Computed values

* a-SiBCN (8 at.% H, Si28B24N54C8H10 supercell), reaction B-C + NH3 → B-NH2 + H-C of one molecule with one B-C bond, at one 1.64 Å bond picked for a low transition state and for a low product, with the attacked B bonded to 1 N and 2 C, and the leaving C to 2 B and 2 Si at angles of 91°, 117° and 121° to the bond, with the molecule beside it, before it reacts: r2SCAN+rVV10 (remark: the glass is a bond-switching model) attacked-B Bader charge 1.93 e, atoms-in-molecules (AIM) net charge of the leaving carbon -2.52 e, AIM charge on the nitrogen atom from the reactant molecule -1.44 e, Bader charge on the transferred H atom 0.48 e
* borosilicate glass (BSG) with 4 B atoms per 15 Si atoms (Si30B8O72 cell), reaction B-O + H2O → B-OH + H-O of one molecule with one B-O bond, at one 1.37 Å bond picked as typical, with the attacked B bonded to 3 O, and the leaving O to 1 B and 1 Si at an angle of 130° to the bond, before the molecule comes: r2SCAN+rVV10 (remark: the glass is a bond-switching model) attacked-B Bader charge 2.43 e, atoms-in-molecules (AIM) net charge of the leaving oxygen -1.62 e
* sp²-bonded a-BN, reaction B-N + NH3 → B-NH2 + H-N of one molecule with one B-N bond, at one 1.51 Å bond picked for a low transition state and for a low product, with the attacked B bonded to 3 N, and the leaving N to 3 B at angles of 105° and 135° to the bond, in the product: r2SCAN+rVV10 (remark: the glass is a bond-switching model) attacked-B Bader charge 2.28 e, atoms-in-molecules (AIM) net charge of the leaving nitrogen -1.92 e, AIM charge on the nitrogen atom from the reactant molecule -1.62 e, Bader charge on the transferred H atom 0.43 e
* borophosphosilicate glass with three B and two P to 14 Si (modelled as Si28B6P4O75), reaction B-O + HF → B-F + H-O of one molecule with one B-O bond, at one 1.35 Å bond picked for a low product, with the attacked B bonded to 3 O, and the leaving O to 1 B and 1 Si at an angle of 134° to the bond, at the transition state: r2SCAN+rVV10 (remark: the glass is a bond-switching model; the attacked bond doesn't fully break) attacked-B Bader charge 2.44 e, atoms-in-molecules (AIM) net charge of the leaving oxygen -1.54 e, AIM charge on the fluorine atom from the reactant molecule -0.78 e, Bader charge on the transferred H atom 0.68 e